DFT results

wurtzite gallium phosphide by MACE-MPA-0 (machine-learned potential) → second-order elastic constant C44 35.96 GPa, VRH Poisson's ratio 0.279, longitudinal wave speed c_L in a polycrystal 5.870 km/s, transverse elastic wave velocity in the polycrystal 3.252 km/s, θ_D from elastic constants 391.0 K [experimental value: GaP (F-43m): Poisson's ratio 0.31 (single crystal), longitudinal speed of sound 6.32 km/s (298 K), transverse speed of sound 3.75 km/s; GaP (zincblende, F-43m): Debye temperature 468 K]
Y3Sc4N7 (space group R3m) by PET-OMat-S (machine-learned potential) → second-order elastic constant C44 129.1 GPa, VRH Poisson's ratio 0.200
Mg3ZnSe4 (space group R-3m) by PET-MAD-S 1.6 (machine-learned potential) → second-order elastic constant C44 34.89 GPa, VRH Poisson's ratio 0.272, longitudinal wave speed c_L in a polycrystal 5.018 km/s, transverse elastic wave velocity in the polycrystal 2.810 km/s, θ_D from elastic constants 342.3 K
GdLuO₃ (space group P3m1) by MACE-MPA-0 (machine-learned potential) → second-order elastic constant C44 74.94 GPa, VRH Poisson's ratio 0.388
Al₂AsIn₃P₄ (space group R3m) by PET-OMat-S (machine-learned potential) → second-order elastic constant C44 30.22 GPa
HfN₃Ti₂ (space group P3̄m1) by SevenNet-l3i5 (machine-learned potential) → second-order elastic constant C44 149.4 GPa, VRH Poisson's ratio 0.291
Pd₃Si₂Ti₂ (space group R3m) by PET-OMat-S (machine-learned potential) → second-order elastic constant C44 37.06 GPa
Ca₂O₆SnTi (space group P4/mmm) by rigid-ion Morse (force field) → second-order elastic constant C44 97.09 GPa, maximum zone-centre vibrational frequency of the computational cell 861.1 1/cm, VRH Poisson's ratio 0.254, longitudinal wave speed c_L in a polycrystal 7.994 km/s, transverse elastic wave velocity in the polycrystal 4.588 km/s, θ_D from elastic constants 659.8 K